Computed values

4H-SiC in P63mc, C on Si's site next to Mg on Si's site, 4H polytype, charge 0, spin 1, on the hexagonal site of Si and the quasi-cubic site of Si, about C1 symmetry
functional: DD-PBE0 on HSE06 geometries
remark: the ground state is unsure
total spin population on the C atoms: 1.86 electrons
total spin population on the Mg atoms: 0.05 electrons
total spin population on the Si atoms: 0.09 electrons

diamond (C), substitutional vanadium, defect charge 0, total spin 1/2, point symmetry close to D2d
functional: hybrid DFT (HSE06)
total spin population on the C atoms: 0.09 electrons
total spin population on the V atoms: 0.91 electrons

beta-N₄Si₃, complex of hafnium replacing silicon and carbon replacing silicon, -3 charge state, S = 1/2, symmetry close to C1
functional: hybrid DFT (HSE06)
total spin population on the C atoms: 0.52 electrons
total spin population on the Hf atoms: 0.06 electrons
total spin population on the N atoms: 0.30 electrons
total spin population on the Si atoms: 0.12 electrons

polar orthorhombic HfO₂ in Pca2₁, no. 29, complex of carbon replacing oxygen and carbon replacing oxygen, S = 1/2 center of charge -1 and roughly C1 symmetry, on one O site coordinated by 4 Hf at 2.18 Å on average and another by 4 Hf at 2.18 Å on average
functional: hybrid DFT (HSE06)
remark: the electron may be partly the host's own
total spin population on the C atoms: 0.62 electrons
total spin population on the Hf atoms: 0.26 electrons
total spin population on the O atoms: 0.13 electrons

low quartz (O₂Si), complex of potassium in an interstitial position and carbon replacing silicon, 0 charge state, S = 1/2, symmetry close to C1
functional: r²SCAN on HSE06 geometries
total spin population on the C atoms: 0.67 electrons
total spin population on the K atoms: 0.00 electrons
total spin population on the O atoms: 0.30 electrons
total spin population on the Si atoms: 0.03 electrons

bixbyite In₂O₃ in Ia3̄, no. 206, complex of titanium replacing indium and carbon replacing oxygen, S = 1/2 center of charge +2 and roughly C1 symmetry, on the In site coordinated by 6 O at 2.19 Å on average
functional: DD-PBE0 on HSE06 geometries
total spin population on the C atoms: 0.57 electrons
total spin population on the In atoms: 0.10 electrons
total spin population on the O atoms: 0.32 electrons
total spin population on the Ti atoms: 0.01 electrons

monoclinic O₂Zr, complex of niobium replacing zirconium and carbon replacing oxygen, S = 1/2 center of charge -2 and roughly C1 symmetry, on the O site coordinated by 4 Zr at 2.21 Å on average
functional: r²SCAN on HSE06 geometries
total spin population on the C atoms: 0.00 electrons
total spin population on the Nb atoms: 0.67 electrons
total spin population on the O atoms: 0.18 electrons
total spin population on the Zr atoms: 0.15 electrons